Calculated properties

Formula  Space group  Case  Method  Remark  E_vac − E_CBM [eV]
BaCaC2O6  P21/m  (010) surface, 7.8 Å film  r²SCAN+D3(BJ)-ATM  -  1.18
RbK3Na2As2  P3m1  (11-20) face, 8.0 Å film  HISS  -  2.19
Cu2GeS2Se  Imm2  (0 1 0) face, 16.8 Å film  GAM  -  4.46
LaScNiS3  P21/m  (010) surface, 7.5 Å film  PBEsol  -  3.78
CsMnBr3  P63/mmc  (10-10) surface, 13.1 Å film  HISS  not the ground state  1.54
TaVO5  P4/n  (100) surface, 13.6 Å film  WC  -  5.66
BaAuSbTe3  P2_1/m  (0 1 0) face, 11.1 Å film  r2SCAN  -  3.56
hexalithium uranate  R-3m  (10-11) face, 5.2 Å film  r2SCAN  -  2.52
silver orthosilicate  P4_2/n  (0 0 1) face, 7.0 Å film  r2SCAN  -  5.81
Cs2RbFeF6  Fm-3m  (1 1 0) face, 6.5 Å film  LDA  -  3.43
BaH2TeO2F4  Pmn2_1  (1 0 0) face, 8.2 Å film  r2SCAN  -  1.83
NpSeO5  -  point defect Sc_Np in a sheet, 1 in 4  PBEsol  -  6.69
Cu2SiS3  Imm2  (0 1 0) face, 10.8 Å film  r2SCAN  -  4.20
Cs2OsO2Cl4  I4/mmm  (1 0 0) face, 3.6 Å film  r²SCAN+rVV10  -  3.95
Hg4ZnSe2Te3  R3m  (11-20) face, 6.6 Å film  PBEsol  -  4.23
RbSr2BiO5  Immm  (100) surface, 4.2 Å film  PBEsol  -  2.93